Within HSE06, a carbon–carbon defect pair (C$_{N}$–C$_{N}$) in AlN (charge +3, spin 1/2, about Cs symmetry, nucleus: Al with 4 N at 1.87 to 1.91 Å, 3.8 Å from the atom with the most spin, mean of 2 alike) (remark: the isotropic part lacks core polarization) is found to have an isotropic component of the aluminum-27 hyperfine interaction of 4.69 MHz and a ²⁷Al anisotropic hyperfine constant b (A∥ = a + 2b) of 0.41 MHz.
A vacancy–yttrium defect pair (v$_{O}$–Y$_{Al}$) in sapphire (Al$_2$O$_3$) (charge -1, spin 1/2, about C1 symmetry, nucleus: Al with 5 O at 1.88 to 2.07 Å, 2.87 Å from the atom with the most spin) was studied in r2SCAN on HSE06 geometries (remark: the isotropic part lacks core polarization), where its isotropic component of the aluminum-27 hyperfine interaction equals 418 MHz and its ²⁷Al anisotropic hyperfine constant b (A∥ = a + 2b) equals 15.8 MHz.